(100)-oriented Lu$_2$Cu$_2$In surface in P4/mbm, 3.6 Å film; r2SCAN meta-GGA; mean nearest-neighbour distance 2.673 Å; height difference between the highest and lowest nuclei in the film 2.204 Å; min. internuclear distance 2.587 Å